First-principles data

Q: What does ωB97M(2)//PBE0-D3(BJ) give for the gas-phase reaction MoOCl → MoCl + O (remark: not checked against measurements)?
A: The enthalpy change for the reaction at 298 K is 633.6 kJ mol⁻¹.